First-principles data

According to r²SCAN+rVV10, a gallium dangling bond back-bonded to three nitrogen atoms near the interface of Al2SiO5 with the (0001) surface of GaN (0.9 Å into the GaN from interface 1, the Ga face, (0001), of GaN against Al2SiO5, total charge 0, reaction: among the atoms of Ga• + H2, a step that breaks H-H and forms Ga-H) (remark: one path at one site in one model; not checked against measurements) has an IS energy referenced to the separated reactants, neutral dangling bond and gas-phase H2 of 0.92 eV.

According to ωB97M-V/SMD//B3LYP-D4 with no outer waters, the reaction [Fe(C2O4)(H2O)4] + C2O4²⁻ ⇌ [Fe(C2O4)2(H2O)2]²⁻ + 2 H2O in aqueous solution (ligand, in any protonation state: oxalate) (remark: this method missed its lab check; the method's mean absolute error on like measurements is 9.3 log units) has a base-10 logarithm of the binding constant K at 25 °C of 10.3 and a standard Gibbs free energy of reaction at 25 °C of -58.6 kJ/mol.

At the HSE06 on r²SCAN geometries level, an O atom (bonded to 2 Ga and 1 Zn at 1.78 to 2.02 Å) in amorphous gallium zinc oxide with an atomic Ga:Zn ratio of 2:1 (undefected host, quenched structure no. 7) (remark: such values missed their lab check; a learned potential made the glass) shows a ¹⁷O quadrupole coupling constant (C_Q) of 5.91 MHz.

According to r²SCAN+rVV10//rev-vdW-DF2, dissociation of adsorbed SiH2I2 into SiH2I* and I* on Si-terminated TaSi2(10-12) bearing 7.9 CH3 per nm² (simulation cell of 1.53 nm² in the surface plane) (remark: the same calculation in rev-vdW-DF2 missed its lab check on clean surfaces' barriers; the layer has a lower arrangement that the search missed; the surface itself rearranges; a lower path, on which other bonds change too, may exist; the barrier may be too low, as DFT didn't follow the whole path) has an energy of the activated complex relative to the reactant in the gas phase of 1.69 eV.

At the PBE0-D3(BJ) on r²SCAN+rVV10 geometries level, the reaction Si-OH + CH3OH → Si-OCH3 + H2O of one molecule with one Si-OH bond in amorphous SiO2 with one OH group to six Si (modelled as Si36O75H6) (at one 1.61 Å bond picked as typical, with the attacked Si bonded to 4 O, and the leaving O to 1 H and 1 Si at an angle of 127° to the bond) (remark: not checked against measurements; the glass is a bond-switching model) shows an insertion energy of the intact molecule from the gas phase to a site beside the bond in the empty glass of -0.45 eV.

According to r²SCAN, the (N_P–O_P) defect complex in 3C-gallium phosphide (charge +1, Cs symmetry, local vibrational mode: the 5th highest of 6) (remark: may lie within the host's longitudinal optical band) has a fraction of the mode's kinetic energy localized on the defect's O atom of 0.80 and an angle of the mode eigenvector to a ⟨110⟩ axis at the defect's oxygen atom of 0 degrees.

According to HSE, N on O's site next to O on N's site in Si2N2O in Cmc21 (charge +1, spin 1/2, about C1 symmetry, nucleus: N with 3 Si at 1.70 to 1.74 Å, 2.68 Å from the atom with the most spin) has a PAW-sphere p spin population of the atom of 0.039 electrons.

At the HSE06 (relaxed in HSE06) level, N_O in amorphous In-Zn oxide (In:Zn = 5:1) (Fermi level at the CB minimum, reservoirs ½N2 and ½O2) (remark: a learned potential made the glass; not checked against measurements, and a related check on crystals missed) shows a formation energy spread (1σ) over sites at charge -1 of 0.30 eV.

At the HSE level, an O vacancy near the SiO2/Si0.75Ge0.25(001) interface, with Si0.75Ge0.25 strained to Si (0.4 Å from interface 1 in a-SiO2, coordinated by 2 Si) (remark: one site in one model) shows a net magnetic moment (spin only) in charge state +1 of 1 Bohr magnetons, a closest Si–Si distance across the vacancy at charge +1 of 4.66 Å and a maximum on-site spin moment from Hirshfeld partitioning, on Si, charge state +1 of 0.56 Bohr magnetons.

According to r²SCAN ΔSCF on r²SCAN+rVV10 geometries, a V atom (in C3H7O2V; bonded to 2 O, and to 2 O of the surface) of the adsorbed product of the step O-H* + O-VO(OiPr)2* → (O)2VO(OiPr)* + iPrOH (earlier: VO(OiPr)3 binds at O-H and loses OiPr as iPrOH) on amorphous SiO2 with 4.1 OH per nm² (coverage 0.69 per nm²) (remark: its lab check passed, but had no case like this; one small patch, and a learned potential made the glass; the surface is metastable, as it has a lower form; its calibration, in a metal, may not carry over; the product may have lower forms; less sure, as electrons probably drifted into a level that the hole pulls down; less sure for a transition metal in a compound) has a V 2p3/2 binding energy (referenced to the vacuum level of the adsorbate-free surface, calibrated to one measured line) of 523.54 eV.

According to HSE, Ag on Zn's site next to N on O's site in wurtzite ZnO in P63mc (charge 0, spin 1, about C1 symmetry, nucleus: O with 3 Zn at 1.94 to 1.95 Å and 1 Ag at 2.23 Å, 3.46 Å from the atom with the most spin) (remark: the ground state is unsure) has a PAW-sphere p spin population of the atom of 0.056 electrons.

At the HSE06+D3(BJ) level, an interstitial H atom close to the interface of amorphous HfO2 with single-layer MoS2 (depth 0.4 Å in 1L-MoS2 (from interface 2), 1 O neighbours at q = +1, 1 Hf neighbours at q = -1) (remark: one site in one model; one charge is only metastable; this method missed its lab check; includes rebonding) shows an optical (0 → +1) transition level above the monolayer MoS2 VBM of 0.86 eV, a relaxation energy after the vertical transition from charge 0 to +1 of 3.40 eV and a ΔQ (+1/0) of 8.8 amu^½ Å.

According to r²SCAN, an In atom (with a share of the trapped electrons; neighbours O at 2.08, 2.19, 2.25 and 2.64 Å; nearest metal Ga at 2.58 Å; 3.75 Å from the defect) at interstitial H (charge -1; as a hydroxyl; nearest metals Zn at 2.4 Å, Ga at 2.5 Å, Ga at 2.5 Å, Ga at 2.6 Å and Zn at 3.3 Å) in a-InGaZnO (In:Ga:Zn = 2:1:3) (remark: a learned potential made the glass; metals trap two of the electrons, and in HSE06 such forms are almost never as stable as charge +1; includes a lasting rearrangement of the glass) has an increase in s-electron count within the atomic sphere relative to the same atom without the defect of 0.15.

According to PBEsol (partly with r²SCAN force constants) + T-matrix and Boltzmann transport, Gd on In's site in zinc-blende InAs in F-43m (neutral, 1e20 defects/cm³) (remark: the same calculation in r2SCAN missed its lab check; the host's gap nearly or wholly closes in this functional) has a mean phonon-defect scattering rate τ⁻¹ at a frequency of 0.5 THz of 0.57 ns⁻¹, a mean phonon-defect scattering rate τ⁻¹ at a frequency of 1 THz of 59 ns⁻¹, a mean phonon-defect scattering rate τ⁻¹ at a frequency of 1.5 THz of 53 ns⁻¹ and a mean phonon-defect scattering rate τ⁻¹ at a frequency of 2 THz of 32 ns⁻¹.

At the RPBE//rev-vdW-DF2 level, SiH4* → SiH3* + H* on Ru(0001) with 3.1 nm⁻² of preadsorbed N,N'-dimethylacetamidinate (1.59 nm² cell, Me-amd: N,N'-dimethylacetamidinate) (remark: not checked against measurements; an adsorbed state may be short-lived; it may split as it lands) shows a ΔE_rxn (species adsorbed separately) of -1.11 eV.

According to r²SCAN+rVV10, the etch step CHF3(g) → CHF2 (on 3 W) + F (on 3 W) (CHF3 breaking its C-F bond) on W-terminated WC(0001) surface, free of adsorbates (lateral cell area of 0.88 nm²) (remark: not checked against measurements) has a ΔE‡ relative to the adsorbed state of 1.28 eV, a relative energy of the transition state, with the separated reactants as zero of 1.01 eV, a backward reaction barrier of 3.05 eV and an effective barrier, defined as the largest rise from any state to a later state of 1.28 eV.

At the harmonic transition-state theory on RPBE//rev-vdW-DF2 level, SiH2I2* → SiH2I* + I* on Ru/Si-terminated CsCl-type RuSi(110) with 12.3 F/nm² preadsorbed (simulation cell of 0.97 nm² in the surface plane) (remark: the surface itself rearranges; the layer rearranges into a lower form than its reference; an adsorbed state may be short-lived; it may split as it lands; the layer has a lower arrangement that the search missed; counts from the reactant's rearranged layer; the top may be too high, as its layer is in a higher form than the reactant's; may include a further rebuilding of the surface; only an estimate, as no saddle converged; further bonds break past the saddle; the reactant is unbound in this method, so this means little) shows a log10 of the rate constant of the forward reaction in s⁻¹ at 200 °C of -9.6, a log10 of the rate constant of the forward reaction in s⁻¹ at 300 °C of -5.9 and a log10 of the rate constant of the forward reaction in s⁻¹ at 400 °C of -3.3.

According to r²SCAN, interstitial Fe in NbN in P-6m2 (remark: not checked against measurements) has a Fe defect formation energy (reference: elemental bulk Fe) of 6.75 eV.

According to HSE06 on r²SCAN geometries, an O atom (bonded to 3 In and 1 Ga; 3.22 Å from the defect) at an O vacancy (charge 0; the missing O was bonded to 3 In and 1 Zn; nearest metals In at 1.8 Å, Zn at 2.1 Å, In at 2.3 Å, In at 2.3 Å and Ga at 3.3 Å) in a-InGaZnO (In:Ga:Zn = 2:1:1) (remark: such values missed their lab check; a learned potential made the glass) has a ¹⁷O quadrupole coupling constant (C_Q) of -1.66 MHz.

At the rev-vdW-DF2//r²SCAN+rVV10 level, the reaction Cu* + Cl* + NMe3(g) → Cu vacancy + CuCl(NMe3)(g) at a top Cu atom (originally bonded to 3 Cl) on CuCl(110) (lateral cell area of 1.60 nm²) (remark: not checked against measurements; the whole slab distorted, so it may not be the real surface) shows an energy change of the overall reaction per etched atom of 0.63 eV.

According to transition-state theory on PBEsol with r²SCAN+rVV10's prefactor, one Ti atom adsorbed on the Cu(110) slab with an applied equibiaxial tensile strain of 1.5% (remark: not checked against measurements; the adatom is metastable, as it's lower once it enters or rearranges the surface) has a jump rate per path along the easiest diffusion direction at 25 °C of 1.8e+10 s⁻¹ and a jump rate per path along the easiest diffusion direction at 100 °C of 4.9e+10 s⁻¹.

At the vdW-DF2 level, SiH2I2/Ta(110), clean surface (coverage 0.81 per nm², reacted: split into SiH (on Ta), H (on Ta) and 2 × I (on Ta), 1 Si-H and 2 I-Si bonds opened) shows a shortest bond from adsorbate Si to surface Ta of 2.55 Å.

At the r²SCAN level, Sr_W in tungsten trioxide in P21/c, no. 14 shows a Bader charge of the Sr atom in charge state +4 of 1.75 e, a Bader charge of the Sr atom in charge state +2 of 1.71 e, a Bader charge of the Sr atom in charge state 0 of 1.70 e, a Bader charge of the Sr atom in charge state -2 of 1.67 e and a Bader charge of the Sr atom in charge state -4 of 1.65 e.

At the r²SCAN level, the (B_Ga–F_i) defect complex in wurtzite gallium nitride (charge -1, C3v symmetry, local vibrational mode: the 7th highest of 7, in a phonon gap) (remark: its lab check passed, but had no case like this) shows a harmonic vibrational frequency of 427 cm-1, a harmonic local-mode frequency with boron-10 substituted for the defect's boron-11 atom of 430 cm-1 and a ν̃_harm (¹⁴N → ¹⁵N at an N 2.16 Å from the defect F) of 426 cm-1.

At the PBEsol on HSE06 geometries level, the (P_In–Si_In) defect complex in cubic indium phosphide in F-43m, no. 216 (charge +2, spin 1/2, about Cs symmetry, nucleus: P with 1 Si at 2.28 Å and 2 In at 2.62 Å, with the most spin) (remark: the isotropic part lacks core polarization; in a test radical the isotropic part was over 25% off the all-electron value) shows an isotropic component of the phosphorus-31 hyperfine tensor of 605 MHz and an axial hyperfine parameter b of phosphorus-31 (with A∥ = a + 2b) of 92.5 MHz.

At the HSE06 on r²SCAN geometries level, a Zn atom (bonded to 4 O; 2.64 Å from the defect) at interstitial H (charge +1; as a hydroxyl; nearest metals Zn at 2.5 Å, Zn at 2.6 Å, Zn at 2.6 Å, Zn at 2.7 Å and Zn at 2.7 Å) in amorphous Ga-Zn oxide (Ga:Zn = 1:5) (remark: such values missed their lab check; a learned potential made the glass; includes a lasting rearrangement of the glass) shows a C_Q(⁶⁷Zn) of 17.3 MHz.

According to LDA, polar orthorhombic (Pca21) HfO2 with Ho on 12.5% of the cation sites and compensating vacancies on 3.12% of the O sites (zero pressure, one Hf28Ho4O62 SQS) (remark: not checked against measurements) has a bulk modulus K (VRH) of 224 GPa and a G_VRH of 94 GPa.

According to PBEsol ΔSCF on r²SCAN+rVV10 geometries, a C atom (bonded to H and 2 C, and to Ti of the surface; one of 3 alike) of intact adsorbed Pt(MeCp)Me3 on clean C54-TiSi2(001) (adsorbed at a surface density of 0.64 × 10¹⁴ per cm²) (remark: not checked against measurements; the thin slab distorts; the surface is metastable, as it has a lower form; partly dissociated, with a bond stretched by over 18%; at best metastable, as a reacted form is lower) has a core-level C 1s binding-energy shift (relative to C bonded to H, 2 C and Pt in gaseous Pt(MeCp)Me3, a mean over 3 such atoms, after adding the adsorbate-free surface's work function) of -1.94 eV.

According to HSE, a vanadium atom occupying a Si lattice site adjacent to a C vacancy defect in 4H-silicon carbide (4H polytype, charge -2, spin 1/2, on the hexagonal site of C and the quasi-cubic site of Si, about Cs symmetry, nucleus: V with 3 C at 2.12 to 2.26 Å and 3 Si at 2.49 to 2.59 Å, part of the defect and with the most spin) has a spin-up minus spin-down electron count in the atom's Voronoi cell of 1.196 electrons, a net s-electron spin within the atom's projector augmented-wave sphere of 0.010 electrons, a PAW-sphere p spin population of the atom of 0.010 electrons and an integrated d spin density inside the atomic PAW sphere of 1.115 electrons.

At the r²SCAN+rVV10 level, cation-codoped polar orthorhombic HfO2 containing Sc (6.25% of cation sites) and V (6.25% of cation sites) (zero pressure, one Hf28Sc2V2O64 SQS) (remark: not checked against measurements) shows a calculated VBM–CBM gap (counting any defect levels) of 1.98 eV.

At the r²SCAN level, Nb on Sc's site in ScAl7N8 in Cm (an ordered alloy) (remark: the spin is unsure) shows a local magnetic moment on the Nb atom in charge state -1, within its PAW sphere of 1.54 Bohr magnetons.

At the r²SCAN on HSE06 geometries level, the (Y_Al–Y_Al) defect complex in alpha-alumina (charge +2, spin 1, about C1 symmetry, nucleus: O with 3 Al at 1.89 to 2.01 Å and 1 Y at 2.52 Å, 7.33 Å from the atom with the most spin) (remark: in a test radical the isotropic part was over 25% off the all-electron value) shows a ¹⁷O A_iso of -36.7 MHz and a ¹⁷O dipolar hyperfine coupling T (A∥ = a_iso + 2T) of -42.4 MHz.